rutile SnO2, (N_O–N_O) defect complex, spin-1 center in the +2 charge state, symmetry close to C1 by HSE06 -> N↑ − N↓ summed over all N atoms 1.64 electrons, N↑ − N↓ summed over all O atoms 0.23 electrons, N↑ − N↓ summed over all Sn atoms 0.13 electrons
beta-Si3N4, vanadium-on-Si substitution, charge state -2, total spin 3/2, point group approx. Cs by PBEsol on HSE06 geometries -> N↑ − N↓ summed over all N atoms 0.41 electrons, N↑ − N↓ summed over all Si atoms 0.30 electrons, N↑ − N↓ summed over all V atoms 2.30 electrons